Calculated properties

Rh$_4$NiIn$_5$ [P4/mmm, no. 123]; HSEsol; calculated band gap E$_g$: 0.0 eV
TlLaIn2Cl6 [R3]; DD-RSH-CAM; calculated band gap E$_g$: 5.0 eV
Ca$_2$CdBi$_2$ [Cmc2$_1$, no. 36], (1 0 0) facet, 9.5 Å film; HSE06 hybrid DFT; calculated min. direct gap: 0.544 eV
YSc$_2$Pd$_4$In [R$\bar{3}$m, no. 166], Gd at the Y position (Gd$_{Y}$), 1 in 4; HISS; DOS within ~0.4 eV of E$_F$: 0.438 states/eV per atom; spin polarisation in the vicinity of the Fermi level: 0.37 %; total spin moment per cell: 7.527 μ_B; largest single-site spin moment (m$_{max}$): 7.117 μ_B
CaLaRh2 [P4/mmm], neutral Rh-on-La antisite, 32-atom cell; DFT-LDA; DOS within ~0.4 eV of E$_F$: 0.615 states/eV per atom
HfTiInN [P$\bar{3}$m1, no. 164], Nb at the Ti position (Nb$_{Ti}$), 1 in 8; r2SCAN meta-GGA; ΔE$_{sub}$: 0.9 eV
CaMg$_4$Pd$_2$ [P4$_2$/mnm, no. 136]; optB88-vdW; DOS within ~0.4 eV of E$_F$: 0.413 states/eV per atom
CrAl$_4$, film, in (101) orientation,, about 12 Å thick ({215} on the underlying tetragonal axes), with In for the outermost Al; DFT (PBEsol); electron work function: 4.3 eV
B2 VRu [Pm$\bar{3}$m, no. 221]; r²SCAN+rVV10; DOS within ~0.4 eV of E$_F$: 1.569 states/eV per atom
PtN$_2$ [Pa$\bar{3}$, no. 205], Rh at the Pt position (Rh$_{Pt}$), 1 in 16; DFT (PBEsol) (remark: doubtful); ΔE$_{sub}$: 0.0 eV
Ga$_5$AlAsSb$_5$ [Pm, no. 6], B at the Ga position (B$_{Ga}$) (site 5 of 5), 1 in 20; B3LYP+SOC; calculated max. energy gap near E$_F$: 0.671 eV; calculated gap between the highest occupied and lowest unoccupied levels: 0.671 eV
MgCd2Zn2S5 [Cm], (010) surface, 3.9 Å film; HISS+SOC (remark: doubtful: it includes the strain energy of another functional's geometry); surface energy: 0.4 J/m^2
Pd$_3$Ni$_3$GeSi$_5$ [P4mm, no. 99]; r2SCAN meta-GGA; lattice parameter a: 3.274 angstrom; c lattice constant: 14.64 angstrom
Zn$_2$CdS$_3$ [Cmc2$_1$, no. 36], (1 1 0) facet, 17.5 Å film; HSE06@PBE; electron affinity: 3.7 eV
SrPbO$_2$ [P4/mmm, no. 123]; SCAN; calculated band gap E$_g$: 0.4 eV
Ba2GeO4 [I4/mmm], Na substituting for Ba, 1 in 10; r2SCAN meta-GGA; total spin moment per cell: 1 μ_B; largest single-site spin moment (m$_{max}$): 0.064 μ_B